With r2SCAN+rVV10, we obtain for the band of the Si-O stretch of O bonded to two Hf and Si (mixed with the symmetric N-C stretch of CH3 bonded to N; one mode per cell) at the reacting site after the step SiMe2(NMe2)2 → SiMe2(NMe2)* + NMe2* on bare m-HfO2(-111) (1.3 nm² cell) (remark: not checked against measurements; the product may have lower forms) a surface-normal component of the infrared intensity per cell of 14 km/mol.